DFT results

r2SCAN+rVV10 run on otherwise hydrogen-covered silicon (110) face, band of the rock of SiH3 bonded to Si (2 modes per cell) at the reacting site after the step Si2H6(g) → Si2H5* + H* (at two bonded surface atoms (bare Si and bare Si)), cell covering 1.3 square nanometres (remark: the product may have lower forms) finished: harmonic freq. (intensity-weighted avg.) = 511 cm⁻¹
DFT-PBEsol run on α-cristobalite SiO2(101) slab bearing 4.9 single silanols (≡Si-OH) per square nanometer of surface, band of the Si-O stretch of OH bonded to Si (mixed with the bend of OH bonded to Si; motion of the slab's own bonds; 3 modes per cell) at the reacting site before the step Hf-O-H* + ZrCl4 → Hf-O-ZrCl3* + HCl (earlier: HfCl4 binds at O-H and loses Cl as HCl, then H2O replaces the grafted group's Cl with OH, releasing HCl (three times)), cell covering 1.6 square nanometres (remark: such values missed their lab check in r2SCAN+rVV10) finished: harmonic freq. (intensity-weighted avg.) = 930 cm⁻¹